Calculated properties

Q: What does ωB97X-D3(BJ) give for the reactant complex of the gas-phase ligand exchange TaHF4 + BH3 → TaH2F3 + BH2F (singlet)?
A: The tantalum–fluorine distance for the bond that the reaction cleaves is 1.86 Å, the Mayer bond order of the Ta–F bond broken in the reaction is 1.08, the boron–hydrogen distance for the bond that the reaction cleaves is 1.25 Å, the Mayer bond order of the B–H bond broken in the reaction is 0.65, the distance between the Ta and H atoms that become bonded in the reaction is 2.08 Å and the MBO(Ta–H) for the bond formed during the reaction is 0.30.

Q: What does ωB97X-D3(BJ) give for the proton-transfer transition state of the gas-phase ligand exchange TaF5 + CH3C(O)OH → Ta(CH3C(O)O)F4 + HF (singlet path)?
A: The Ta···F separation in the bond undergoing cleavage is 2.29 Å, the breaking-bond Ta-F MBO is 0.32, the H···O separation in the bond undergoing cleavage is 1.51 Å, the breaking-bond H-O MBO is 0.12, the incipient Ta–O bond distance is 2.11 Å and the MBO of the forming Ta–O bond is 0.86.